Calculated properties

PET-OMAD-S (machine-learned potential) gives Mg3AgCu2 (P4/mmm) (remark: without LO-TO splitting) a highest Γ-point phonon frequency of 273 cm⁻¹.

vdW-DF-cx predicts that KAu (Cmcm) has a cell volume per atom of 32.0 Å³ per atom.

GGA-PBEsol predicts that trigonal Mg$_{2}$Cd$_{2}$SeTe$_{3}$ (P3m1) has a formation energy of -0.67 eV per atom.

HSE06+D3(BJ) predicts that trigonal SnHfS$_{2}$Te$_{2}$ (P3m1) has a formation energy of -0.77 eV per atom.

sX-LDA predicts that ScZr3 (Pmm2) has a calculated energy gap of 0.00 eV.

HSE predicts that GaNbO4 (C2/m) (+4.5% biaxial strain in the (010) plane) has a largest Ga–ligand distance in the first coordination shell of 2.318 Å and a relative change in the (010) interplanar spacing of -3.590 %.

HSE gives HfSe (I41md) a calculated energy gap of 0.17 eV.

r2SCAN+SOC predicts that LaRh2Si2C (I4/mmm) has an average DOS within approximately ±0.2 eV of the Fermi level of 0.425 states/eV per atom.